First-principles data

Task: estimate the LAK on r²SCAN geometries result for an O atom (bonded to 1 In, 2 Ga and 1 Zn; 3.85 Å from the defect) at an O vacancy holding one H (charge +1; as H on metal; the missing O was bonded to 2 In, 1 Ga and 1 Zn; nearest metals In at 2.0 Å, Zn at 2.2 Å, In at 2.8 Å, Ga at 3.3 Å and Ga at 3.5 Å) in amorphous InGaZnO4 quenched at 270 K/ps (remark: such values missed their lab check; a learned potential made the glass; includes a lasting rearrangement of the glass).
Answer: quadrupole coupling C_Q of ¹⁷O 2.82 MHz

Task: estimate the HSE06 on r²SCAN geometries result for an O atom (bonded to 1 In and 2 Ga; 3.94 Å from the defect) at interstitial H (charge -1; as H on metal; nearest metals Ga at 1.5 Å, Ga at 2.5 Å, In at 2.6 Å, In at 3.0 Å and In at 3.1 Å) in a-InGaZnO (In:Ga:Zn = 2:2:1) (remark: such values missed their lab check; a learned potential made the glass; usually not the lowest form at this charge; includes a lasting rearrangement of the glass).
Answer: quadrupole coupling C_Q of ¹⁷O 3.27 MHz

Task: estimate the LAK on r²SCAN geometries result for an O atom (bonded to 3 In at 2.05 to 2.09 Å) in a-InGaZnO (In:Ga:Zn = 2:1:1) (quenched structure 3, no defects) (remark: such values missed their lab check; a learned potential made the glass).
Answer: quadrupole coupling C_Q of ¹⁷O 4.36 MHz

Q: What does LAK on r²SCAN geometries give for an O atom (bonded to 1 In and 2 Ga; 2.72 Å from the defect) at an O vacancy (charge 0; the missing O was bonded to 1 In and 3 Ga; nearest metals Ga at 1.3 Å, In at 2.2 Å, Ga at 2.4 Å, Ga at 3.0 Å and In at 3.5 Å) in amorphous oxide of In and Ga in the atomic ratio 1:5 (remark: such values missed their lab check; a learned potential made the glass)?
A: The quadrupole coupling C_Q of ¹⁷O is 3.52 MHz.